Calculated properties

orthorhombic Sc2HfCu3 in #65; r²SCAN; colour CIELAB (L*) 70; colour CIELAB (a*) 3; colour CIELAB (b*) 9; colour CIELAB (C*) 10
cubic TiTaFeIr in #216; r²SCAN; colour CIELAB (L*) 77; colour CIELAB (a*) 3; colour CIELAB (b*) 1; colour CIELAB (C*) 3